First-principles data

DFT-r2SCAN gives KOCN in R3m a hole mass (in the ab plane) of 5.8 m_e and a hole mass (along c) of 3.2 m_e.